[r²SCAN] Ga₄Co₃Mn(111) surface (space group P4/mmm, No. 123): work function φ = 4.6 eV
[r²SCAN] ZrTi2Ni (space group Cmcm), (021) surface, no spin: work function φ = 3.6 eV
[r²SCAN] Al₄Co₅Fe(11-20) surface (space group R-3m, No. 166): work function φ = 4.8 eV
[r²SCAN] Nb5Sn (space group Cmmm), (131) surface: work function φ = 4.5 eV
[r²SCAN] Ti6ON (space group P-31c), (11-23) surface: work function φ = 3.5 eV
[r²SCAN] InSc₂S(10-11) surface (space group P6₃/mmc, No. 194): work function φ = 3.7 eV
[r²SCAN+rVV10] BiSc₂Se(10-10) surface (space group P6₃/mmc, No. 194): work function φ = 4.0 eV
[r²SCAN] Sc5O (space group C2/c), (11-1) surface: work function φ = 3.3 eV
[r²SCAN] Dy₅P₄S(001) surface (space group I4/m, No. 87): work function φ = 3.4 eV
[r²SCAN] HfRe (space group Pm-3m), (110) surface: work function φ = 4.6 eV
[r²SCAN] FeWB(210) surface (space group Pnma, No. 62): work function φ = 4.9 eV
[r²SCAN] IrCsP(001) surface (space group P4/nmm, No. 129): work function φ = 2.3 eV
[r²SCAN] Nb3In (space group Pm-3n), (211) surface: work function φ = 4.0 eV
[r²SCAN] NiAuGe2 (space group P-3m1), (20-21) surface, no spin: work function φ = 4.7 eV
[r²SCAN] B2 AuSc(110) surface: work function φ = 3.7 eV
[r²SCAN] Mo₅VB₄(201) surface (space group P4/m, No. 83): work function φ = 4.7 eV
[PBEsol] Pd₂MgCa₂(013) surface (space group Immm, No. 71): work function φ = 3.2 eV
[r²SCAN+rVV10] Mg5In3 (space group Fmmm), (110) surface: work function φ = 3.8 eV
[PBEsol] CoScGe(101) surface (space group Pnma, No. 62), spin-paired calculation: work function φ = 3.5 eV
[r²SCAN] PbCd₃Ho(010) surface (space group Cmmm, No. 65): work function φ = 3.9 eV
[r²SCAN] GaLa₂P(101) surface (space group Cmcm, No. 63): work function φ = 3.0 eV
[r²SCAN] Ga₅Mn₂(110) surface (space group P4/mbm, No. 127): work function φ = 4.4 eV
[r²SCAN] BiSnK₂(100) surface (space group Pbcm, No. 57): work function φ = 1.4 eV
[r²SCAN] Hf5Sn3 (space group P63/mcm), (11-22) surface: work function φ = 4.0 eV